Computed values

We ran HISS on an I-on-Se substitution (6-fold site) in Bi3 Se4 (space group #166) (1 out of 16) and found that its DOS within ~0.4 eV of EF is 0.363 states/eV per atom.

We ran HSE06 on P1 S4 Sc5 (space group #71) and found that its DOS within ~0.4 eV of EF is 0.393 states/eV per atom.

We ran OFR2 on an In-on-Al substitution in G-phase MnAl12 (1 out of 24) and found that its DOS within ~0.4 eV of EF is 0.312 states/eV per atom.

We ran r2SCAN on Nb5Pt (space group Cmmm) and found that its DOS within ~0.4 eV of EF is 0.824 states/eV per atom.

We ran HSE06 on a Cr-on-Al substitution in B2 IrAl (1 out of 16) and found that its DOS within ~0.4 eV of EF is 0.155 states/eV per atom, its electron spin polarization in an energy window around EF is 42.30 %, its total magnetic moment per cell is 4.51 μB and its maximum local spin moment is 3.590 μB.

We ran mBEEF on a B-on-C substitution in C2 Ge1 V4 Zn1 (space group #187) (1 out of 8) and found that its DOS within ~0.4 eV of EF is 0.656 states/eV per atom.

We ran AM05 on PdPtNi3 (space group Pm) and found that its DOS within ~0.4 eV of EF is 1.539 states/eV per atom, its electron spin polarization in an energy window around EF is -56.89 % and its maximum local spin moment is 0.777 μB.

We ran HSE06 on P2 Pd2 Zr1 (space group #164) and found that its DOS within ~0.4 eV of EF is 0.480 states/eV per atom.

When Ir substituting for W in WP2 (space group C2/m) (1 in 12) is calculated with HSE06, the DOS within ~0.4 eV of EF is 0.178 states/eV per atom.

We ran HSE06 on P substituting for N in Ti3Zn3N (space group Fd-3m) (1 in 4) and found that its DOS within ~0.4 eV of EF is 0.508 states/eV per atom.

We ran PBEsol on a neutral In self-interstitial in In4 Rh3 (space group #166) (28 atoms per supercell) and found that its DOS within ~0.4 eV of EF is 0.371 states/eV per atom.

When HfNbNiSi2 (space group C2/m) is calculated with r²SCAN+SOC, the DOS within ~0.4 eV of EF is 0.478 states/eV per atom.

We ran HSE06 on a neutral W-on-Pt antisite in W2CoPt (space group I4/mmm) (36-atom cell) and found that its DOS within ~0.4 eV of EF is 0.450 states/eV per atom.

We ran GFN1-xTB (tight binding) on Nb5 Se4 (space group #87) and found that its DOS within ~0.4 eV of EF is 1.428 states/eV per atom.

We ran r²SCAN+D3(BJ)-ATM+SOC on a neutral In antisite on the Zr site in In1 Sb2 Zr1 (space group #38) (24 atoms per supercell) and found that its DOS within ~0.4 eV of EF is 0.419 states/eV per atom.

We ran optB88-vdW on Sb3 Y5 (space group #193) and found that its DOS within ~0.4 eV of EF is 0.800 states/eV per atom.

When Ru6 Ti5 W1 (space group #71) is calculated with r2SCAN, the DOS within ~0.4 eV of EF is 0.685 states/eV per atom.

We ran r2SCAN on the neutral Si vacancy (6-fold site) in Au2 Si3 Y2 (space group #11) (28 atoms per supercell) and found that its DOS within ~0.4 eV of EF is 0.286 states/eV per atom.

When a neutral Ti antisite on the Mo site (site 1 of 2) in Mo2 Te8 Ti1 W1 (space group #1) (24 atoms per supercell) is calculated with HSE06, the DOS within ~0.4 eV of EF is 0.417 states/eV per atom.

We ran PBEsol on NiCu5Al6 (space group Cmmm) and found that its DOS within ~0.4 eV of EF is 0.238 states/eV per atom.

We ran HSE06 on the neutral Au vacancy (next to 10 Au) in Au11 Cu1 Sr1 (space group #2) (26 atoms per supercell) and found that its DOS within ~0.4 eV of EF is 0.218 states/eV per atom.

We ran HSE12s on a Zr-on-Nb substitution in Ir2 Nb1 Rh1 (space group #123) (1 out of 8) and found that its DOS within ~0.4 eV of EF is 0.293 states/eV per atom.

When a Sn-on-As substitution in As1 Cu3 S2 Se2 (space group #42) (1 out of 4) is calculated with r2SCAN, the DOS within ~0.4 eV of EF is 0.351 states/eV per atom.

We ran LDA on La2AsSe (space group I41/amd) and found that its DOS within ~0.4 eV of EF is 0.373 states/eV per atom.